initially bare anatase TiO2(101) surface at an adsorbed HBr coverage of 1.7 nm⁻², lateral cell area of 1.16 nm² by r²SCAN+rVV10 (remark: from a provisional projection) → mean ICOHP per Br-Ti bond, added Br with 1 Ti neighbors -3.60 eV, mean Br-Ti bond order (ICOBI) for added Br bonded to 1 Ti 0.83